Simulation summary

rVV10 predicts that a sheet of HgPtCl6 [C2/m] (3 layers) has a cleavage energy of 0.33 J/m².
rVV10 gives a sheet of Nb2WMo2S10 [Cm] (2 layers) a cleavage energy of 0.52 J/m².
PET-OMat-S+D3(BJ) (machine-learned potential) predicts that a 2D sheet of InSe3 [P1] (2-layer) has a cleavage energy of 0.35 J/m².
r2SCAN+D3(BJ)-ATM predicts that a 2D sheet of SnTeS4 [P2/m] (4-layer) has a cleavage energy of 0.24 J/m².